Computed values

MgNiP₄O₁₂ (C2/c, no. 15) / r2SCAN+U and HSE06 / largest ωLO among the polar modes: 1378 cm⁻¹
Ba2Y(BO3)2Cl (P21/m) / DFT (r2SCAN) / largest ωLO among the polar modes: 1401 cm⁻¹